Calculated properties

## Ta2Se (P4/nmm)
r2SCAN+D3(BJ) results
DOS within ~0.4 eV of E_F: 0.563 states/eV per atom

## Zr2Cr3Si (No. 194)
PBEsol results
DOS within ~0.4 eV of E_F: 0.875 states/eV per atom

## Hf3Co2Ga4 (P3), neutral Co vacancy (next to 6 Ga and 3 Hf), 27-atom cell
BEEF-vdW results
DOS within ~0.4 eV of E_F: 0.492 states/eV per atom

## Zr2MgTi5Ru4 (No. 107), two solute atoms near each other
r2SCAN+SOC results
DOS within ~0.4 eV of E_F: 0.674 states/eV per atom

## TiAuAl (No. 107), Pb on the Al site, 1 in every 9 substituted
OFR2 results
DOS within ~0.4 eV of E_F: 0.584 states/eV per atom

## Ta3GeN (Cmcm), neutral Ge-on-N antisite, 30-atom cell
r2SCAN+SOC results
DOS within ~0.4 eV of E_F: 0.403 states/eV per atom

## beta-Nb2C, Ce on the Nb site, 1 in every 18 substituted
optB86b-vdW results
DOS within ~0.4 eV of E_F: 0.645 states/eV per atom

## Hf2PtSi2 (No. 127), neutral Pt vacancy, simulation box of 40 atoms
r2SCAN results
DOS within ~0.4 eV of E_F: 0.350 states/eV per atom

## BaZn2 (No. 74), La on the Ba site, 1 in every 8 substituted
WC results
DOS within ~0.4 eV of E_F: 0.680 states/eV per atom

## Y18Sn6PTe11 (No. 5)
r2SCAN+SOC results
DOS within ~0.4 eV of E_F: 0.290 states/eV per atom

## La8SnBi4Te3 (No. 166)
r2SCAN+SOC results
DOS within ~0.4 eV of E_F: 0.348 states/eV per atom

## Sc6Ru3Ir2 (No. 71)
r2SCAN results
DOS within ~0.4 eV of E_F: 0.546 states/eV per atom
G_H: 48.63 GPa
Young's modulus (Voigt–Reuss–Hill average): 130.1 GPa
mixing energy relative to Sc6Ir5 and Sc6Ru5 in the Immm structure: 6.118 meV per atom
ν_VRH: 0.338
polycrystalline longitudinal sound velocity: 4.934 km s⁻¹

## Sc3P2Bi (No. 194), neutral Sc vacancy (3-fold site), simulation box of 36 atoms
LDA results
DOS within ~0.4 eV of E_F: 0.353 states/eV per atom

## Cu3Au-type MnPt3, Bi on the Mn site, 1 in every 8 substituted
rMS-RPBEl results
remark: doubtful
DOS within ~0.4 eV of E_F: 0.689 states/eV per atom

## Hf3Rh2Al3 (No. 189), Ge on the Al site, 1 in every 9 substituted
HSE06 results
DOS within ~0.4 eV of E_F: 0.341 states/eV per atom

## MgAg14Al (Amm2), neutral Ag vacancy (site 2 of 7), 32-atom cell
AM05 results
remark: doubtful
DOS within ~0.4 eV of E_F: 0.311 states/eV per atom

## Pt4S4Se3Te (No. 156), Ga on the Pt site (next to 6 Se), 1 in every 12 substituted
LDA results
DOS within ~0.4 eV of E_F: 0.229 states/eV per atom

## Y6AuAg5 (P2/m), Zn substituting for Au, 1 in 4
PBEsol results
DOS within ~0.4 eV of E_F: 0.775 states/eV per atom

## Y2Pd3PtGe4 (C222), Cd substituting for Pd (5-fold site), 1 in 9
PBEsol results
DOS within ~0.4 eV of E_F: 0.496 states/eV per atom

## ZrNb2N (No. 129)
r2SCAN+D3(BJ)-ATM results
DOS within ~0.4 eV of E_F: 0.728 states/eV per atom

## SrPt4Ge12 (Im-3), Si substituting for Ge, 4.17% Si
PBEsol results
DOS within ~0.4 eV of E_F: 0.476 states/eV per atom

## CoCu (No. 156), Fe on the Co site (site 5 of 7), dopant: Fe, 14.3%
LDA results
DOS within ~0.4 eV of E_F: 0.920 states/eV per atom
spin polarization near the Fermi level: -42.38 %
total magnetization of the cell: 10.91 Bohr magnetons
highest spin magnetic moment among all atomic sites: 2.013 Bohr magnetons

## HfTa3Si2 (No. 42), neutral Hf-on-Ta antisite defect (next to 4 Hf, 4 Si and 7 Ta), simulation box of 36 atoms
HSE06 results
DOS within ~0.4 eV of E_F: 0.433 states/eV per atom

## AuAgIn (No. 107)
optB88-vdW results
DOS within ~0.4 eV of E_F: 0.281 states/eV per atom